We ran r2SCAN on V₂MnAg₂Se₆ (C2/m) and found that its plasma frequency is 0.32 eV, its r.m.s. Fermi speed is 1.16 ×10⁵ m/s, its product of resistivity and mean free path is 599 ×10⁻¹⁶ Ω m², its minimum plasma frequency is 0.25 eV, its maximum plasma energy ħω_p is 0.37 eV and its resistivity–mean free path product along the best axis is 419 ×10⁻¹⁶ Ω m².